r2SCAN gives Sc2VMoC4 (P6_3/mmc, hexagonal) an energy of formation of -0.6 eV per atom.
r2SCAN predicts that Pb3Cd2O8 (P4332) has an energy of formation of -1.0 eV per atom.